ordered Ba2.5Sr2.5Mg (#12), neutral barium vacancy defect (VBa) (next to 4 Ba and 8 Sr), 36-atom simulation cell / HSE06 / DOS near E_F (about ±0.4 eV): 1.156 states/eV per atom
NaFe2BiO6 (R3), neutral Na vacancy, 40-atom cell / r²SCAN / average outward movement of the atoms coordinating the defect site: 0.077 Å / greatest distance moved by any host atom: 0.083 Å
Mo4MgAl19 (C2), far pair / PET-OMat-S (machine-learned potential) / pair interaction energy (negative = attractive): 0.033 eV
2H-MoSe2 (P63/mmc), Ni substituting for Mo, 1 in 8 / r2SCAN+D3(BJ) / calculated HOMO-LUMO gap: 0.000 eV
AlGeTe3, neutral tellurium vacancy defect (VTe) in a sheet, relative to the pure elements, supercell of 40 atoms / r2SCAN+D3(BJ) (remark: doubtful: it includes the strain energy of another functional's geometry) / formation enthalpy: 1.08 eV
CrCu8 (#139), (001)-oriented surface, 5.4 Å thick / r²SCAN / specific surface energy: 1.69 J/m²
AgPdY2 (#225), silver-site lead (PbAg), with 25% lead / r²SCAN / lattice parameter along the a axis: 7.180 Å / mean dopant–neighbour distance over the 8 closest atoms: 3.166 Å / volume change per atom: 2.746 %
AgAs2Ce (#129), (100)-oriented surface, 4.0 Å thick / r²SCAN (remark: doubtful: it includes the strain energy of another functional's geometry) / specific surface energy: 1.06 J/m²
Pb2HgF6 (Immm), (001) surface, 12.2 Å film / r²SCAN / ionization energy: 6.59 eV
AsNiPt5 (#47), arsenic-site lead (PbAs), 1 in every 4 substituted / PBEsol / substitution energy E_sub: 1.40 eV
YPt4GaAl2 (R-3m), neutral Al-on-Ga antisite, 32-atom cell / r²SCAN / average outward movement of the atoms coordinating the defect site: -0.012 Å / greatest distance moved by any host atom: 0.018 Å
CaGe2MnPd (#119), (100)-oriented surface, 8.3 Å thick / r²SCAN / DOS near E_F (about ±0.2 eV): 0.529 states/eV per atom / maximum spin magnetic moment on a single atom: 3.951 μ_B
Al6Cu2NiPt (#8), platinum-site manganese (MnPt), 1 in every 4 substituted / HSE06 / substitution energy E_sub: 4.22 eV
Sn2Ta5V (#115) / LDA / DOS near E_F (about ±0.4 eV): 1.112 states/eV per atom
I4In2RbTl (#10) / optB88-vdW (remark: doubtful) / average electron effective mass: 0.33 m0
C2N3Zr5 (#139) / LDA (remark: doubtful: it includes the strain energy of another functional's geometry) / formation energy from the elements: -1.74 eV per atom